Computed values

compound & symmetry & system & functional & remark & classical barrier to electron trapping by the defect in charge state 0, from configuration-coordinate curves [eV] & Marcus electron-capture barrier, q = 0 [eV] \\
\hline
monoclinic hafnium dioxide & P2$_{1}$/c, monoclinic & Au at the Hf position, total magnetic moment 1 μB for q = 0 and 0 μB for q = -1 & HISS & one charge is never the lowest (negative U); such barriers missed their lab check, and real ones can be far lower & 1.94 & 1.94 \\